Task: estimate the transition-state theory on r2SCAN+rVV10 result for MoCl5 adsorbed on a full inhibitor layer of butylphosphonic acid (bound by BuPO3H2 + OH* → PC4H10O3* + H2O; 3.4 per nm²), less one molecule per cell, on amorphous SiO2 with 4.1 OH per nm² (1.45 nm² cell) (remark: not checked against measurements; one patch of a glass that a learned potential made; the slab has a lower form; with estimated vibrations).
Answer: k_B T² d ln k_des/dT for molecular desorption at 400 °C 1.60 eV, log10 of the frequency factor for molecular desorption in s⁻¹ at 400 °C 17.6, log10 of the first-order rate constant for molecular desorption in s⁻¹ at 250 °C 2.2, log10 of the first-order rate constant for molecular desorption in s⁻¹ at 400 °C 5.6 and log10 of the first-order rate constant for molecular desorption in s⁻¹ at 550 °C 7.8